We ran HSE06 on the (110) face of ScNiAl4 [P21/m] (thickness t = 3.8 Å) and found that its calculated VBM–CBM gap is 0.00 eV.

When a (010) film of Au4AgSn (thickness: approx. 13 Å, indexing: ordered cell, substitution: In for outermost Au) is calculated with HSE06, the calculated VBM–CBM gap is 0.00 eV.